Calculated properties

At the transition-state theory on optB88-vdW//r2SCAN+rVV10 level, the reaction O-H* + SiH3Cl → O-SiH3* + HCl on a-SiO2 with an OH site density of 4.1 sites/nm² (1.45 nm² cell, gas at 10 Pa) (remark: not checked against measurements; one patch of a glass that a learned potential made; the reference surface relaxed to a lower form; the slab has a lower form) shows an Arrhenius activation energy for desorption of the gaseous product at 250 °C of 0.36 eV and a log10 of the rate coefficient for desorption of the gaseous product in s⁻¹ at 250 °C of 11.7.